r2SCAN run on molybdenum diphosphide (No. 36), Cd(Mo) defect, substitution level 1/12 finished: a-axis lattice constant = 3.188 Å, cell length b = 11.28 Å, lattice parameter c = 5.035 Å, avg. dopant–NN distance (7 neighbors) = 2.663 Å, ΔV/V (per-atom volumes) = 2.223 %
r2SCAN run on KVSe2 (No. 194) finished: a-axis lattice constant = 3.525 Å, lattice parameter c = 15.98 Å, density = 4.789 g/cm^3, mean nearest-neighbour distance = 2.706 Å, smallest interatomic separation = 2.540 Å
r2SCAN run on Ba2SrPd (Immm) finished: a-axis lattice constant = 4.632 Å, cell length b = 6.156 Å, lattice parameter c = 13.73 Å, density = 3.976 g/cm^3, mean nearest-neighbour distance = 3.110 Å, smallest interatomic separation = 3.078 Å
r2SCAN run on SrHfO3 (R-3) finished: a-axis lattice constant = 5.634 Å, lattice parameter c = 16.08 Å
r2SCAN run on MgSc3N (Pm-3m) finished: a-axis lattice constant = 4.512 Å
r2SCAN run on Ti2WAgAl8 (No. 99), Ge(Al) defect (next to 8 Al and 4 W), substitution level 1/16 finished: a-axis lattice constant = 4.032 Å, lattice parameter c = 11.42 Å, avg. dopant–NN distance (12 neighbors) = 2.772 Å, ΔV/V (per-atom volumes) = -0.130 %
r2SCAN run on Pt2B (No. 70) finished: a-axis lattice constant = 6.668 Å, cell length b = 8.786 Å, lattice parameter c = 10.76 Å
r2SCAN run on AuCu (No. 51), Cd(Au) defect, substitution level 1/16 finished: a-axis lattice constant = 4.503 Å, cell length b = 2.830 Å, lattice parameter c = 4.582 Å, avg. dopant–NN distance (12 neighbors) = 2.777 Å, ΔV/V (per-atom volumes) = 0.439 %